monoclinic Hf2Si2SO7 (Cm) by r2SCAN -> min. Si–1NN distance 1.615 Å, maximum distance from Si to its first-shell neighbors 1.672 Å
monoclinic NiPdSi2 (P21/m) by PBEsol -> min. Si–1NN distance 2.296 Å, maximum distance from Si to its first-shell neighbors 2.737 Å